crystal & symmetry & method & bulk modulus (Reuss bound) at 300 K calculated with r²SCAN [GPa] \\
\hline
trigonal In$_{2}$TeO$_{6}$ & P321, trigonal & r²SCAN, Reuss's bound at 300 K & 159.0 \\
cubic HoIn & Pm$\bar{3}$m, cubic & r²SCAN, Reuss's bound at 300 K & 60.1 \\
tetragonal Sc$_{3}$MgRu$_{2}$ & P4/mmm, tetragonal & r²SCAN, Reuss's bound at 300 K & 75.7 \\
tetragonal Rh$_{2}$NbGa & I4/mmm, tetragonal & r²SCAN+rVV10, Reuss's bound at 300 K & 228.4 \\